compound; space group; case; method; remark; result
CsFe2SiAs; I4mm; spins alternating (100) planes; optB88-vdW; -; "density of states within about 0.4 eV of the Fermi level 0.841 states/eV per atom; largest spin moment on one atom 1.406 μB"
Sc2PBr; P4/mmm; -; PBEsol; doubtful; density of states within about 0.4 eV of the Fermi level 0.909 states/eV per atom
CoAg2Al2; R-3m; spins alternating (11-20) planes; PBE; -; "density of states within about 0.4 eV of the Fermi level 0.562 states/eV per atom; largest spin moment on one atom 0.272 μB; energy relative to the ferromagnetic start 14.24 meV per Co atom"
CuSn₅O₆; P4mm, No. 99; -; PBE+D3(BJ); -; density of states within about 0.4 eV of the Fermi level 0.142 states/eV per atom
NbAsP; Cm; at 4 GPa; PBEsol; doubtful: the average over energy may be far from the value at the Fermi level itself, and can even change the other way; density of states within about 0.4 eV of the Fermi level 0.150 states/eV per atom
B1 HfN; -; -; MS2; -; density of states within about 0.4 eV of the Fermi level 0.284 states/eV per atom
Mo₅B₂Si; I4/mcm, No. 140; under 10 GPa pressure; PBEsol; -; density of states within about 0.4 eV of the Fermi level 0.597 states/eV per atom
RuCo₂TiSi₈; P4/mmm, No. 123; with the lattice vectors of RuCo₂NiSi₈; PBEsol; -; density of states within about 0.4 eV of the Fermi level 0.470 states/eV per atom
WSMoO9; P2/m; -; PBE; doubtful; density of states within about 0.4 eV of the Fermi level 0.219 states/eV per atom
W4Se3Te5; Pm; +1.5% biaxial strain in the (001) plane, other dimensions held; optB88-vdW; -; "density of states within about 0.4 eV of the Fermi level 0.276 states/eV per atom; energy relative to the unstrained cell 6.741 meV/atom; mean in-plane stress, positive in tension 2.653 GPa"
Ru₂Si; Pnma, No. 62; with the lattice vectors of Ni₂Si; PBEsol; -; density of states within about 0.4 eV of the Fermi level 0.586 states/eV per atom
SnGeSi; Pmm2, No. 25; -; PBEsol; -; density of states within about 0.4 eV of the Fermi level 0.109 states/eV per atom
HfNbVTiO8; Pmmm; -; PBE; -; "density of states within about 0.4 eV of the Fermi level 0.381 states/eV per atom; spin polarisation near the Fermi level 70.51 %; largest spin moment on one atom 1.464 μB"
FeCo₂Pt; Cm, No. 8; -0.75% axial strain in the [001] direction; PBE; -; "density of states within about 0.4 eV of the Fermi level 1.099 states/eV per atom; spin polarisation near the Fermi level -56.57 %; largest spin moment on one atom 2.806 μB; energy relative to the unstrained cell 0.718 meV/atom; uniaxial stress, positive in tension -2.263 GPa"
HfW₂Ti₅C₈; C2/m, No. 12; +2.25% shear, axes [010] and [001]; PBE; -; "density of states within about 0.4 eV of the Fermi level 0.277 states/eV per atom; energy relative to the unstrained cell 3.414 meV/atom; shear stress 4.607 GPa"
Cu2FeSe3; P-6m2; -; PBE; not the ground state; "density of states within about 0.4 eV of the Fermi level 0.682 states/eV per atom; spin polarisation near the Fermi level -52.95 %; largest spin moment on one atom 2.858 μB"